Calculations on CrNiSiO5 (space group C2/c) with PBE+U yield a magnetic moment per atom of 0.50 μB/atom.
With GGA-PBE, we obtain for MoFeP (space group Pnma) a magnetic moment per atom of 0.00 μB/atom.